{"formula": "Sr2Sn(100) surface", "sg": "Pnma", "xc": "DFT-r2SCAN", "specific surface energy [J m⁻²]": 0.58}
{"formula": "YNb2O6(20-1) surface", "sg": "C2/m", "xc": "r2SCAN+rVV10", "specific surface energy [J m⁻²]": 0.99}
{"formula": "PdAg7(100) surface", "sg": "Fm-3m", "xc": "DFT-r2SCAN", "specific surface energy [J m⁻²]": 1.09}
{"formula": "Hf2TcIr(111) surface", "sg": "Fm-3m", "xc": "DFT-r2SCAN", "specific surface energy [J m⁻²]": 2.95}
{"formula": "Pd2PtCu(100) surface", "sg": "Cmmm", "xc": "DFT-r2SCAN", "specific surface energy [J m⁻²]": 1.90}
{"formula": "Ni3In7", "sg": "Im-3m", "case": "(111) surface, no spin", "xc": "DFT-r2SCAN", "specific surface energy [J m⁻²]": 0.90}
{"formula": "Y2AgTe(10-11) surface", "sg": "R-3m", "xc": "DFT-r2SCAN", "specific surface energy [J m⁻²]": 0.81}
{"formula": "Nb2VC3(20-1) surface", "sg": "C2/m", "xc": "DFT-r2SCAN", "specific surface energy [J m⁻²]": 1.43}
{"formula": "wurtzite ZnSe(10-10) surface", "sg": "P63mc", "expt.": "ZnSe (F-43m): surface energy = 0.6 J/m² ((110) face, fracture energy, fracture experiments)", "xc": "DFT-r2SCAN", "specific surface energy [J m⁻²]": 0.38}
{"formula": "Y3RuO6(21-34) surface", "sg": "R-3", "xc": "DFT-r2SCAN", "specific surface energy [J m⁻²]": 1.36}
{"formula": "BaTeO4(110) surface", "sg": "Pbcn", "xc": "DFT-r2SCAN", "specific surface energy [J m⁻²]": 0.65}
{"formula": "La4SnTe3(010) surface", "sg": "Cmmm", "xc": "DFT-r2SCAN", "specific surface energy [J m⁻²]": 0.51}